r²SCAN run on Ti3NbSb in P-1 finished: net moment = 0.00 μB per atom